Simulation summary

Calculations on C₂₆H₈Br₂F₁₄N₂O₄ (P1̄) with HSE06+D3 (remark: doubtful) yield a hole eff. mass (directional harmonic avg.) of 4.907 m0.
Calculations on C₂₄H₂₀Si (P4̄2₁c) (+1% biaxial strain in the (110) plane, other dimensions held) with r²SCAN+D3(BJ)-ATM yield a hole eff. mass (directional harmonic avg.) of 2.879 m0.
With DFT-PBEsol, we obtain for AlB₆N₇ (R3) (remark: doubtful) a hole eff. mass (directional harmonic avg.) of 2.016 m0.
With vdW-DF3-opt2, we obtain for Cu₂BiInSe₄ (I4̄2m) (remark: doubtful) a hole eff. mass (directional harmonic avg.) of 1.331 m0.
Calculations on C₃₄H₂₄Te₂ (C2/c) with rVV10 yield a hole eff. mass (directional harmonic avg.) of 1.168 m0.
With PBEsol+D3, we obtain for delafossite CuInO₂ (R3̄m) (remark: doubtful: the gap is so narrow that the bands may be inverted) a hole eff. mass (directional harmonic avg.) of 3.275 m0.
Calculations on TiSOCl6 (P-1) (-3% biaxial strain in the (001) plane) with SOGGA11 yield a hole eff. mass (directional harmonic avg.) of 2.830 m0.
Calculations on La₄Ti₃O₁₂ (R3̄) with DFT-r2SCAN (remark: doubtful) yield a hole eff. mass (directional harmonic avg.) of 1.363 m0.
With DFT-r2SCAN, we obtain for Ba₂SrCaS₄ (Imma) a hole eff. mass (directional harmonic avg.) of 0.585 m0 and a ΔE relative to the P2/m configuration of 0.133 meV per atom.
With DFT-PBEsol, we obtain for Ag₃LaGa₂O₆ (C2/m) (-1% uniaxial strain along [100]) (remark: doubtful) a hole eff. mass (directional harmonic avg.) of 1.686 m0.
Calculations on SrAlGeH (P3m1) (-1% biaxial strain in the (10-10) plane) with DFT-PBEsol yield a hole eff. mass (directional harmonic avg.) of 0.541 m0, a strain energy per atom of 1.338 meV per atom and an average in-plane stress (tensile positive) of -1.103 GPa.
Calculations on In2Mg2O5 (P-3m1) with DFT (LDA) yield a hole eff. mass (directional harmonic avg.) of 0.765 m0.